Simulation summary

According to PBEsol on r2SCAN geometries, W diffusion by exchange with a vacancy in Ni<sub>2</sub>Al<sub>3</sub> [#164] (on Ni's site, paired with a vacancy of Ni, rich limits set by the pure elements or spontaneous vacancies, ignoring other compounds) (remark: the same calculation in r2SCAN missed its lab check; an upper bound; diffusion in real samples may be far faster) has a diffusion activation energy at the equilibrium vacancy concentration under Ni-rich conditions of 3.62 eV and a diffusion activation energy at the equilibrium vacancy concentration under Al-rich conditions of 2.07 eV.
At the DFT-HSE06 level, an oxygen–zirconium divacancy (V<sub>O</sub>–V<sub>Zr</sub>) in ordered Hf<sub>0.5</sub>Zr<sub>0.5</sub>O<sub>2</sub> [#7] (on the O site with 1 Hf + 2 Zr neighbours at a mean 2.11 Å, net spin 1 μB at charge -1 and 0 μB at charge -2) (remark: one charge is never the lowest (negative U); such values missed their lab check) shows a spectral width of the emission at T = 0 K (e⁻ capture, initial q = -1) of 0.59 eV.
At the RPBE on r2SCAN geometries level, Y incorporated on the Si sublattice (Y<sub>Si</sub>) in TiSi [#62] (rich limits set by the pure elements or spontaneous vacancies, ignoring other compounds) (remark: not checked against measurements) shows a solution energy of Y under Ti-rich conditions, relative to bulk Y of 3.02 eV and a solution energy of Y under Si-rich conditions, relative to bulk Y of 4.50 eV.
At the HSE06 + one-dimensional multiphonon theory level, a pair made of Al incorporated on the Ga sublattice and an O interstitial (Al<sub>Ga</sub>–O<sub>i</sub>) in InGaZnO<sub>4</sub> [#10] (with its cations ordered, net spin 1 μB at charge +1 and 0 μB at charge 0) (remark: other routes probably dominate; such values missed their lab check badly, and real capture can be far faster) shows a direct non-radiative multiphonon capture cross-section for electrons at room temperature, defect initially in charge state +1 of 2.4e-22 cm², a direct non-radiative multiphonon capture cross-section for electrons at 150 K, defect initially in charge state +1 of 1.7e-22 cm², a direct non-radiative multiphonon capture cross-section for electrons at 450 K, defect initially in charge state +1 of 3.1e-22 cm², a direct multiphonon electron capture coefficient at room temperature for the defect in charge state +1 of 5.6e-15 cm³/s and an activation energy of the electron capture cross-section near 300 K, charge state +1 of 0.02 eV.
According to transition-state theory on r2SCAN+rVV10, the etch step (*Ge)2GeCl2 → the surface without it + GeCl2(g) (GeCl2 leaving; once the site has reacted with 1 HCl) on Ge(100)-(2×1), with one H on each dimer atom (1.28 nm² cell) (remark: this method missed its lab check on barriers; the products lie above the transition state; the saddle may be that of another motion) has a barrier-crossing rate constant at 25 °C, expressed as log10(k/s⁻¹) of -20.6, a barrier-crossing rate constant at 250 °C, expressed as log10(k/s⁻¹) of -5.4 and a barrier-crossing rate constant at 600 °C, expressed as log10(k/s⁻¹) of 2.7.
At the r2SCAN with a full core hole level, an O atom (neighbours Ga at 1.79 Å (which has 4 O), In at 2.00 Å (4 O); 2.5 Å from the defect) at an O vacancy (charge +2; the missing O was bonded to 4 Ga; nearest metals Ga at 2.2 Å, Ga at 2.3 Å, Ga at 3.1 Å, Ga at 3.1 Å and Ga at 3.1 Å) in a-InGaO (In:Ga = 1:5) (1 eV broadening, energy scale calibrated to ZnO's measured peak) (remark: not checked against measurements; a learned potential made the glass; includes a lasting rearrangement of the glass) shows a X-ray absorption cross-section σ at O K-edge peak 1 of 4 of 0.50 Mb, a σ<sub>abs</sub> at O K-edge peak 2 of 4 of 0.73 Mb, an oxygen K-edge X-ray absorption cross section at peak 3 of 4 of 0.70 Mb and a photoabsorption cross-section σ at O K-edge peak 4 of 4 of 0.72 Mb.
According to HSE06 on r2SCAN geometries, a Ga atom (neighbours O at 1.86, 1.91, 1.91 and 1.92 Å; nearest metal Ga at 2.82 Å; 1.78 Å from the defect) at an O vacancy with one H 2.9 Å away (charge 0; as H on metal; the missing O was bonded to 3 Ga; the metals nearest to the vacant site are Ga at 1.4 Å, Ga at 1.8 Å, Ga at 2.6 Å, Ga at 3.4 Å and Ga at 3.5 Å) in amorphous Ga2O3 (remark: a learned potential made the glass; this form is never the stable one in HSE06) has a s-projected atomic spin population (PAW sphere) of 0.019 electrons, a n<sub>p</sub>↑ − n<sub>p</sub>↓ within the atomic PAW sphere of 0.036 electrons and a d spin density integrated over the atom's PAW sphere of 0.021 electrons.
According to BEEF-vdW on rev-vdW-DF2 geometries, an ordered monolayer of the amine C8H19N (R-NH2 → RNH2*, R = octyl) on clean Re(0001) (3.81 molecules per nm², 1 per cell) (remark: not checked against measurements) has a reaction energy per molecule relative to the uncoated surface and gas-phase molecules (negative = favorable) of -1.16 eV and a substrate work function before coating of 5.24 eV.
At the RPBE//rev-vdW-DF2 level, MoP(PF<sub>3</sub>)<sub>2</sub> bound to the (001) face of β-Mo<sub>2</sub>N terminated by both molybdenum and nitrogen (remark: the same calculation in rev-vdW-DF2 missed its lab check) shows a formation energy relative to Mo(s), HF(g), PH<sub>3</sub>(g) and H<sub>2</sub>(g) of -4.10 eV.
At the PBEsol with a finer k-mesh on r2SCAN+rVV10 geometries level, the short-circuited Cr/PbTiO<sub>3</sub>/Cr heterostructure (tetragonal P4mm film, all layers (001)-oriented) (16 cation planes thick, ending in TiO2 below and PbO above, bcc Cr strained to fit the film, abrupt single-domain model, at the top electrode) (remark: the same calculation in r2SCAN+rVV10 missed its lab check; carriers spilled into the film in r2SCAN+rVV10, so barriers and fields reflect a pinned band edge, not the interface; sensitive to the k-mesh; includes any change in the interface's bonding) shows a change in the interfacial barrier E<sub>C</sub> − E<sub>F</sub> on ferroelectric switching (P away from minus toward the electrode) of 0.01 eV.
At the r2SCAN on HSE06 geometries level, a pair made of an O vacancy and interstitial H (V<sub>O</sub>–H<sub>i</sub>) in A-type La<sub>2</sub>O<sub>3</sub> (charge -3, spin 1, on the O site with 4 La at a mean 2.39 Å, about C3v symmetry, nucleus: O with 4 La at 2.30 to 2.50 Å, 2.5 Å from the atom with the most spin, mean of 3 alike) (remark: not fully relaxed) shows a quadrupolar coupling constant χ of oxygen-17 of -1.31 MHz and a Voronoi spin population of the atom of 0.104 electrons.
According to DFT-HSE06, a pair made of Ga incorporated on the Mg sublattice and N incorporated on the O sublattice (Ga<sub>Mg</sub>–N<sub>O</sub>) in MgO (charge -1, spin 1/2, about C4v symmetry, nucleus: Mg with 6 O at 1.97 to 2.12 Å, 4.46 Å from the atom with the most spin) (remark: this charge is never the stable one; the isotropic part lacks core polarization) has a magnesium-25 hyperfine interaction along the principal axis of weakest coupling of -9.20 MHz, a ²⁵Mg HFC principal component A<sub>ii</sub> (middle in magnitude) of -9.20 MHz and a largest-magnitude ²⁵Mg A-tensor eigenvalue of -10.5 MHz.
According to HSE06 on r2SCAN geometries, an O atom (bonded to 3 In and 1 Zn; 3.58 Å from the defect) at an O vacancy (charge 0; the missing O was bonded to 1 In, 2 Ga and 1 Zn; nearest metals Ga at 1.8 Å, In at 1.8 Å, Zn at 2.5 Å, Ga at 2.5 Å and Ga at 3.5 Å) in amorphous In-Ga-Zn-O (In:Ga:Zn = 3:2:1) (remark: such values missed their lab check; a learned potential made the glass) has a ¹⁷O C_Q of 2.47 MHz.
According to r2SCAN+rVV10, a top La atom (originally bonded to 8 Cl) carrying 1 N2H4 on LaCl3(10-10) (1.96 nm² cell) has a Bader partial charge on the lanthanum atom of 2.13 e, a total Bader charge of the ligands of 0.09 e, an outward displacement of the La atom of 0.15 angstrom, a minimum bond length of the La atom to the surface of 2.92 angstrom and a number of remaining La–surface bonds of 8.
At the r2SCAN+rVV10//rev-vdW-DF2 level, the reaction Si3H8* → SiH3SiH2* + SiH3* on Si-terminated IrSi(011) (axes b < a < c) precovered with 5.1 F per nm² (1.57 nm² cell) (remark: the same calculation in rev-vdW-DF2 missed its lab check on clean surfaces' barriers; the surface itself rearranges; only an estimate, as no saddle converged; the clean surface's value is doubtful; further bonds break past the saddle) shows a difference in gas-referenced transition-state energy between the covered and clean surfaces (covered − clean) of -0.03 eV.
According to r2SCAN+rVV10, Pca2₁ Hf<sub>0.5</sub>Zr<sub>0.5</sub>O<sub>2</sub> with 12.5% Ta on cation sites and 6.25% N on anion sites (stress-free, one quasi-random Hf14Zr14Ta4O60N4 cell, single domain, axis 1 the long one and 3 along the polarization as counted from fluorite) (remark: not checked against measurements) has an elastic tensor component C<sub>44</sub> of 93 GPa, an elastic tensor component C<sub>55</sub> of 94 GPa and an elastic tensor component C<sub>66</sub> of 134 GPa.
According to r2SCAN ΔSCF on r2SCAN+rVV10 geometries, a surface W atom (bonded to 10 W, and to F of the adsorbate; 0.1 Å above the adsorbate-free surface's top heavy atom; one of 4 alike) beside reacted CF3 (split into CF (on W) and 2 × F (on W)) on clean W(110) (coverage 0.88 per nm²) (remark: its lab check passed, but had no case like this; other products may be lower) has a W 4f7/2 binding energy (referenced to the Fermi level, calibrated to one measured line) of 31.39 eV, a XPS chemical shift of W 4f7/2 from the substrate component of 0.00 eV, an initial-state contribution to the substrate-referenced tungsten 4f7/2 binding-energy shift of 0.17 eV and a final-state component of the W 4f7/2 CLS (referenced to the substrate line) of -0.17 eV.
According to r2SCAN+rVV10, EtSH adsorbed on fluorinated α-Al2O3(1-102), with 8.2 terminal F and 8.2 bridging F per nm² (coverage 0.82 per nm², intact) (remark: the surface is metastable, as it has a lower form; a bond of the surface opens) has a net QTAIM charge of the adsorbate of 0.12 e and a shift in the local vacuum level above the surface upon adsorption of -1.54 eV.
According to DFT-r2SCAN, an O atom (bonded to 3 In; 2.21 Å from the defect) at an O vacancy holding one H (charge +1; as H on metal; the missing O was bonded to 3 In; nearest metals In at 2.1 Å, In at 2.2 Å, In at 2.3 Å, In at 3.1 Å and In at 3.2 Å) in In<sub>2</sub>O<sub>3</sub> in the amorphous state (remark: such values missed their lab check; a learned potential made the glass) has a ¹⁷O C_Q of 4.84 MHz and an asymmetry parameter η of the electric field gradient tensor of 0.82.
According to HISS, Co incorporated on the Zn sublattice (Co<sub>Zn</sub>) in ZnO (net spin 4 μB at charge +1 and 3 μB at charge 0) (remark: such values missed their lab check) has a Franck–Condon relaxation energy in charge state +1 after a vertical transition from charge state 0 of 1.00 eV, a HR factor, q = +1, starting at the q = 0 geometry of 16, an effective phonon frequency ħΩ for charge state +1 in the +1/0 configuration coordinate diagram of 63 meV, a Franck–Condon relaxation energy in charge state 0 after a vertical transition from charge state +1 of 1.01 eV, a HR factor, q = 0, starting at the q = +1 geometry of 17 and an effective phonon frequency ħΩ for charge state 0 in the +1/0 configuration coordinate diagram of 59 meV.
At the G0W0@ωB97X-D3(BJ)//ωB97X-D3(BJ) level, gaseous Ir(MeCp)(C2H4)2 (name: bis(ethylene)(methylcyclopentadienyl)iridium) (remark: not checked against measurements) shows a vertical ionization energy from occupied level 25 (counted from the HOMO, degenerate levels as one) of 21.7 eV, a vertical ionization energy from occupied level 26 (counted from the HOMO, degenerate levels as one) of 23.0 eV, a vertical ionization energy from occupied level 27 (counted from the HOMO, degenerate levels as one) of 23.9 eV and a vertical ionization energy from occupied level 28 (counted from the HOMO, degenerate levels as one) of 27.3 eV.
According to HISS, O interstitial in an amorphous In-Ga mixed oxide (In:Ga = 1:2 by moles of metal) (at a site where it rests at charge 0 as a peroxide ion, with O bonded to Ga at 1.91 Å, Ga at 1.94 Å, and O bonded to Ga at 1.99 Å, Ga at 2.03 Å, Fermi level at the conduction band minimum, against ½O2) (remark: a learned potential made the glass; not checked against measurements, and a related check on crystals missed; a single hole may be bound too weakly; one site in one model; includes a lasting rearrangement of the glass) has an E^f (q = -1) of -0.05 eV.
According to ωB97X-D3(BJ), gaseous Ru(CH3N(CH3)NH)(Me-amd)(CO)2 (Me-amd: N,N'-dimethylacetamidinate) has a dipole moment of 4.06 D.
According to PBEsol on HSE06 geometries, an O vacancy with added H and F (charge +2; 1.5 Å into the amorphous Al2O3 from the interface; nearest its centre are F at 1.2 Å, Al at 1.4 Å and O at 1.7 Å) in a stack of non-crystalline Al<sub>2</sub>O<sub>3</sub> layer over a non-crystalline In<sub>3</sub>GaZn<sub>2</sub>O<sub>8</sub> underlayer (remark: atoms' shifts narrowly missed their lab check; one small model of the interface; includes a wider rearrangement of the stack) has a defect-induced initial-state Al 2p CLS of a single atom at 3.3 Å from the centre of the defect of 0.40 eV, a defect-induced initial-state Al 2p CLS of a single atom at 3.4 Å from the centre of the defect of 0.30 eV, a defect-induced initial-state O 1s CLS of a single atom at 3.4 Å from the centre of the defect of 2.89 eV, a defect-induced initial-state O 1s CLS of a single atom at 3.5 Å from the centre of the defect of 0.58 eV, a defect-induced O 1s XPS binding energy shift in the initial-state approximation for the one atom of the lower-valued of 2 types located 3.8 Å from the center of the defect of 0.41 eV and a defect-induced O 1s core-level binding energy shift (initial-state approximation, single atom at 3.8 Å from the defect centre, higher-valued of 2 groups there) of 1.02 eV.